DFT results

| Crystal | Symmetry | Case | Method | Remark | Result |
|---|---|---|---|---|---|
| CaIrPd intermetallic | Imma | - | HISS | - | calculated bandgap 0.00 eV |
| C5H6N2O5 | P-1 | at 3 GPa | DD-RSH-CAM | doubtful: the k-points may have missed a band edge, or a crossing of bands | calculated bandgap 4.79 eV |
| B3Al4As6Sb | Imm2 | - | r²SCAN | - | heat of formation -0.14 eV/atom |
| CsBiSSe | R3m | - | PET-OMat-S (machine-learned potential) | - | isotropic shear modulus μ (Hill approximation) 18.23 GPa; VRH Young's modulus 46.12 GPa; C11 58.28 GPa; C12 15.31 GPa; C13 22.24 GPa; C33 58.77 GPa |
| CsPF4 | C2 | - | RPA@r²SCAN | - | heat of formation -2.59 eV/atom |
| CuZnHgBSe4 | I-4 | - | r²SCAN | - | electron effective mass 0.09 m₀ |
| NbW2Mo8 intermetallic | C2/m | - | OFR2 | - | DOS within ~0.4 eV of EF 0.560 states/eV per atom |
| PdAu5Ni4 intermetallic | Cmmm | - | PET-OMat-S (machine-learned potential) | - | isotropic shear modulus μ (Hill approximation) 37.44 GPa; VRH Young's modulus 104.1 GPa; polycrystalline Poisson's ratio ν (Hill average) 0.390; polycrystalline longitudinal sound velocity 3.734 km/s; transverse sound velocity vt of the polycrystalline aggregate 1.586 km/s; Debye temperature from elastic wave velocities 217.4 K |
| K2LiGaF6 (potassium lithium gallium fluoride) | Fm-3m | - | HSE | - | mean atomic volume 12.8 A^3/atom |
| Y2TaNbO8 (yttrium tantalum niobium oxide) | Pnc2 | at 12 GPa | PET-MAD-S 1.6 (machine-learned potential) | - | mean atomic volume 12.0 A^3/atom |
| V11Mo intermetallic | Immm | ε = +1.5% along [010], all other strain components zero | r²SCAN+SOC | - | DOS within ~0.4 eV of EF 1.503 states/eV per atom |
| HfNbSe2Te2 | C2/m | -1% biaxial strain in the (100) plane | r²SCAN+rVV10 | - | distance from niobium to the furthest atom in its first coordination sphere 2.804 Å; lattice strain perpendicular to the (100) planes 0.662 % |